Computed values

SbAsO4 [P21/m], mobile holes (h⁺) | r2SCAN with spin–orbit coupling | (PF/τ)_max (300 K) 25 ×10¹⁰ W/(m K² s) | (PF/τ)_max (600 K) 57 ×10¹⁰ W/(m K² s) | (PF/τ)_max (900 K) 79 ×10¹⁰ W/(m K² s)
Ga4AlSb5 [R3m] | r2SCAN+rVV10 | c_V(298 K) 0.257 J g⁻¹ K⁻¹